EAM (force field) predicts that AgAl4 (R-3m) (-1% uniaxial strain along [11-20]) has a lowest optical phonon at the zone centre (negative if imaginary) of 55.88 cm⁻¹.

DFT (r2SCAN) predicts that SnPbSi2O8 (P2/m) has a density of 6.850 g/cm³, a mean distance to the nearest neighbour of 1.842 Å, a lattice constant a of 4.539 Å, a lattice constant b of 2.986 Å, a lattice constant c of 9.127 Å and a β of the conventional cell of 91.52 °.

DFT (r2SCAN) gives W2MnRu (Fm-3m) a lowest optical phonon at the zone centre (negative if imaginary) of 110.1 cm⁻¹.

DFT-PBEsol gives AgPt2Si (C2/m) a mean distance from the Ag site to its 2 nearest neighbours of 2.623 Å.